Simulation summary

C15H16N2O5S [P-1] by r²SCAN+rVV10 → electron band mass 20.00 m_e
ScRhAu2 [I-4m2] by DFT (r2SCAN) → absorption cross section per particle volume (C_abs/V) for a small sphere immersed in water, 400 to 700 nm 12 μm²/μm³, absorption cross section per particle volume (C_abs/V) for a small sphere immersed in water, 700 to 1350 nm 3.4 μm²/μm³
PrBe13 [Fm-3c] by DFT (r2SCAN) → shortest Be–Be bond length 2.15 Å, closest Pr–Be contact distance 3.05 Å
Rb2BaZn3F12 [R-3m] by DFT (r2SCAN) → 4p-projected electron count per Rb site in the occupied bands 6.0, DOS-weighted average of E − E_F over occupied Rb 4p states -7.58 eV, 5p-projected electron count per Ba site in the occupied bands 5.9, DOS-weighted average of E − E_F over occupied Ba 5p states -9.11 eV, 3d-projected electron count per Zn site in the occupied bands 9.7, DOS-weighted average of E − E_F over occupied Zn 3d states -4.38 eV